With r²SCAN+rVV10, without spin-orbit coupling, at 300 K, we obtain for Ag2ZnGeSeS3 [Cm] a DOS effective mass of electrons m_de of 0.16 m0 and a hole density-of-states effective mass of 2.04 m0.
Calculations on Cd3ZnSe4 [P-43m] with r²SCAN yield a DOS effective mass of electrons m_de of 0.11 m0, a hole density-of-states effective mass of 2.34 m0, a closest approach in energy of the next band to the lowest conduction band in the vicinity of the CBM of 2.24 eV, an effective electron mass m_n* in the direction of lowest mass of 0.11 m0, a m*_e along the heaviest axis of 0.11 m0 and an energy separation between the CBM and the opposite-spin conduction band edge of 0.00 eV.
Calculations on Li4Hf3S8 [R-3m] with r²SCAN+rVV10 yield a DOS effective mass of electrons m_de of 1.87 m0, a hole density-of-states effective mass of 2.41 m0, a closest approach in energy of the next band to the lowest conduction band in the vicinity of the CBM of 0.00 eV, an effective electron mass m_n* in the direction of lowest mass of 0.46 m0, a m*_e along the heaviest axis of 0.89 m0 and an energy separation between the CBM and the opposite-spin conduction band edge of 0.00 eV.
With r²SCAN+rVV10, without spin-orbit coupling, at 300 K, we obtain for SrInAlSe4 [P4/nbm] a DOS effective mass of electrons m_de of 0.31 m0 and a hole density-of-states effective mass of 3.04 m0.
With r²SCAN, we obtain for LiTbS2 [R-3m] a DOS effective mass of electrons m_de of 1.14 m0, a hole density-of-states effective mass of 2.20 m0, a closest approach in energy of the next band to the lowest conduction band in the vicinity of the CBM of 3.04 eV, an effective electron mass m_n* in the direction of lowest mass of 0.43 m0, a m*_e along the heaviest axis of 0.51 m0 and an energy separation between the CBM and the opposite-spin conduction band edge of 0.00 eV.
With r²SCAN+rVV10, without spin-orbit coupling, at 300 K, we obtain for BiPS4 (bismuth tetrathiophosphate) [Ibca] a DOS effective mass of electrons m_de of 0.54 m0 and a hole density-of-states effective mass of 3.88 m0.
With r²SCAN+rVV10, we obtain for In2O3 [Pbcn] a DOS effective mass of electrons m_de of 0.18 m0, a hole density-of-states effective mass of 11.68 m0, a closest approach in energy of the next band to the lowest conduction band in the vicinity of the CBM of 3.72 eV, an effective electron mass m_n* in the direction of lowest mass of 0.18 m0, a m*_e along the heaviest axis of 0.19 m0 and an energy separation between the CBM and the opposite-spin conduction band edge of 0.00 eV. Measurements on In2O3 (Ia-3) find an electron mass of 0.3 m_e (density-of-states).
With r²SCAN+rVV10, we obtain for β-Ga2O3 [C2/m] a DOS effective mass of electrons m_de of 0.26 m0, a hole density-of-states effective mass of 7.14 m0, a closest approach in energy of the next band to the lowest conduction band in the vicinity of the CBM of 3.25 eV, an effective electron mass m_n* in the direction of lowest mass of 0.26 m0, a m*_e along the heaviest axis of 0.27 m0 and an energy separation between the CBM and the opposite-spin conduction band edge of 0.00 eV. When Ga2O3 (C2/m) is measured, the electron mass is 0.28 m_e (β, single crystal, approximate).
With r²SCAN+rVV10, we obtain for gamma-silver monoiodide a DOS effective mass of electrons m_de of 0.20 m0, a hole density-of-states effective mass of 2.15 m0, a closest approach in energy of the next band to the lowest conduction band in the vicinity of the CBM of 4.36 eV, an effective electron mass m_n* in the direction of lowest mass of 0.21 m0, a m*_e along the heaviest axis of 0.21 m0 and an energy separation between the CBM and the opposite-spin conduction band edge of 0.00 eV. Experiment gives AgI (phase not stated) an electron mass of 0.53 m_e (weighted average over directions).
Calculations on AgHg2AlS4 [I-42m] with r²SCAN+rVV10, without spin-orbit coupling, at 300 K yield a DOS effective mass of electrons m_de of 0.14 m0 and a hole density-of-states effective mass of 5.73 m0.
Calculations on cubic cadmium peroxide with r²SCAN, without spin-orbit coupling, at 300 K yield a DOS effective mass of electrons m_de of 9.37 m0 and a hole density-of-states effective mass of 2.60 m0.
With r²SCAN, we obtain for TbH2Br [R-3m] a DOS effective mass of electrons m_de of 2.65 m0, a hole density-of-states effective mass of 0.66 m0, a closest approach in energy of the next band to the lowest conduction band in the vicinity of the CBM of 0.38 eV, an effective electron mass m_n* in the direction of lowest mass of 0.72 m0, a m*_e along the heaviest axis of 1.03 m0 and an energy separation between the CBM and the opposite-spin conduction band edge of 0.00 eV.